DFT results

[r²SCAN+rVV10] orthorhombic (Pca2_1) ZrO2(001) ferroelectric capacitor with Ti-terminated TiN(111) electrodes at zero bias, 8 cation planes thick, rock-salt TiN strained to fit the film, abrupt single-domain model, polarization counted from cubic fluorite, with 1/2 O removed for each outermost cation at its top interface, polarized toward the top interface (remark: not checked against measurements; includes any change in the interface's reconstruction): energy change from the stoichiometric interface (relative to O2 at 0 K, uncorrected) = 5.48 eV per O removed